DFT results

- hydroxylated monoclinic ZrO2(-111) with 4.5 bridging OH/nm², reaction O-Zr(C5H5)(NMe2)2* + O3 → O-Zr(C5H5)(NMe2)(NMeCH2-OOOH)* (oxidant's insertion; following O-H* + ZrCp(NMe2)3 → O-Zr(C5H5)(NMe2)2* + HNMe2; the grafted Zr is bonded to two O of the surface), slab model with a 1.33 nm² lateral cell: HSE06-D3(BJ)//r2SCAN+rVV10 (remark: not checked against measurements; a barrierless path may exist; a lower path may exist; a spin crossing wasn't calculated; an electron probably moves on adsorption; one determinant describes ozone poorly; other bonds change too; the surface has already gained unpaired spins) activation barrier relative to the adsorbed state 1.10 eV
- hydroxylated (0001) surface of α-Al2O3 with a bridging OH density of 15.3 nm⁻², reaction O-Al(OiPr)2* + H2O → O-Al(OH)(OiPr)* + iPrOH (co-reactant's ligand exchange; following O-H* + Al(OiPr)3 → O-Al(OiPr)2* + iPrOH; the grafted Al is bonded to one O and two OH of the surface), slab model with a 1.37 nm² lateral cell: HSE06-D3(BJ)//r2SCAN+rVV10 (remark: r2SCAN+rVV10 missed its lab check on barriers) activation barrier relative to the adsorbed state 0.40 eV, TS energy vs. separated reactants -0.22 eV, energy barrier of the reverse surface reaction, from adsorbed products 0.07 eV, effective energy barrier including the desorption step (largest climb from any state to any later state) 0.79 eV
- hydroxylated α-cristobalite SiO2(101) with 4.9 single silanols per nm², reaction O-H* + Ni(EtCp)2 → O-Ni(EtCp)* + EtCpH (first ligand exchange), slab model with a 1.63 nm² lateral cell: r2SCAN+rVV10 (remark: this method missed its lab check on barriers; a higher saddle may lie on the way) activation barrier relative to the adsorbed state 0.89 eV, TS energy vs. separated reactants 0.05 eV, energy barrier of the reverse surface reaction, from adsorbed products 0.50 eV, effective energy barrier including the desorption step (largest climb from any state to any later state) 1.17 eV
- clean GaSb(110), reaction Al(CH3)3(g) → Al(CH3)2* + CH3* (dissociative adsorption; Al(CH3)2 goes to the Sb atom and CH3 to the Ga atom) at two bonded surface atoms (bare Ga and bare Sb), 1.58 nm² cell: RPBE//r2SCAN+rVV10 (remark: r2SCAN+rVV10 missed its lab check on barriers) activation barrier relative to the adsorbed state 0.03 eV, TS energy vs. separated reactants 0.31 eV, energy barrier of the reverse step 0.20 eV, overall kinetic barrier (largest cumulative energy climb between any state and a later one) 0.31 eV
- Ge(100)-(2×1):H, one H per surface dimer atom, reaction Ge-H* + Si2Cl6 → Ge-Cl* + SiH(SiCl3)Cl2 (ligand's swap with surface hydrogen; SiCl3 = trichlorosilyl), slab model with a 1.28 nm² lateral cell: r2SCAN+rVV10 (remark: not checked against measurements) activation barrier relative to the adsorbed state 1.35 eV, TS energy vs. separated reactants 0.85 eV, energy barrier of the reverse surface reaction, from adsorbed products 1.17 eV, effective energy barrier including the desorption step (largest climb from any state to any later state) 1.35 eV
- Si(110) surface with each topmost Si atom bonded to one H atom, etch step (*Si)(*SiH)SiCl2 + HCl(g) → (*Si)SiCl3 + *SiH2 (HCl breaking the Si-Si chain bond; once the site has reacted with 1 HCl), simulation box with 1.25 nm² in-plane area: HSE06-D3(BJ)//r2SCAN+rVV10 with a ωB97M-V cluster correction (remark: r2SCAN+rVV10 missed its lab check on barriers) activation barrier relative to the adsorbed reactants 1.92 eV
- (0001) surface of β-Si3N4 terminated by NH2 (6.0 nm⁻²) and NH (6.0 nm⁻²), etch step (*N)2(*NH)SiF + HF(g) → (*N)2SiF2···*NH2 (HF adding across the Si-N back bond (to *NH); biaxially strained by +2%), simulation box with 1.56 nm² in-plane area: HSE06-D3(BJ)//r2SCAN+rVV10 with a ωB97M-V cluster correction (remark: r2SCAN+rVV10 missed its lab check on barriers; a higher saddle may lie on the way) activation barrier relative to the adsorbed reactants 1.38 eV
- TiN(111) terminated by a full O layer occupying the next N lattice sites, with one O in three bearing H, reaction O-H* + Si2Cl6 → O-Si(SiCl3)Cl2* + HCl (first ligand exchange; SiCl3 = trichlorosilyl), slab model with a 0.93 nm² lateral cell: rev-vdW-DF2//r2SCAN+rVV10 (remark: r2SCAN+rVV10 missed its lab check on barriers) activation barrier relative to the adsorbed state 0.96 eV, TS energy vs. separated reactants 0.36 eV, energy barrier of the reverse surface reaction, from adsorbed products 1.10 eV, effective energy barrier including the desorption step (largest climb from any state to any later state) 0.96 eV
- a-Si:H supercell of composition H12Si108 (hydrogen atomic fraction 10%), reaction Si-H + H2S → Si-SH + H2 of one molecule with one Si-H bond, chosen typical bond 1.5 Å, attacked Si 1×H + 3×Si, leaving H 1×Si: r2SCAN on r2SCAN+rVV10 geometries (remark: barely checked against measurements; a learned potential made the glass; other bonds change too; probably about 0.2 eV too low, to judge by coupled cluster on molecules; includes the molecule's move from another atom, where it may react more easily) ΔE‡ relative to the molecule's lowest minimum beside the bond 2.21 eV
- ScF3(100) at its fivefold site, ligand transfer F* + TiCl4 → Cl* + TiFCl3, which hands Cl to a top Sc atom (originally bonded to 5 F; already with 1 Cl in place of as many F), 1.62 nm² cell: RPBE//r2SCAN+rVV10 (remark: r2SCAN+rVV10 missed its lab check on barriers; a higher saddle may lie on the way; a lower path may exist; other bonds change too; the saddle covers only part of the step) activation barrier relative to the adsorbed state 0.14 eV, ETS relative to the separated reactants 0.19 eV, overall activation barrier including product desorption (maximum energy increase from any state to a subsequent one) 0.19 eV
- clean m-HfO2(001), etch step COF2(g) → COF (on 1 Hf and 1 O) + F (on 2 Hf), with the surface's Hf-O formed, and Hf-O parted (COF2 breaking its C-F bond), periodic surface cell, 1.06 nm² in area: r2SCAN+rVV10 (remark: not checked against measurements; a higher saddle may lie on the way; no saddle was found; the barrier from the intact adsorbed state is unknown; the saddle covers only a later part of the step; the surface is metastable, as it has a lower form) activation barrier from the start of the path 0.00 eV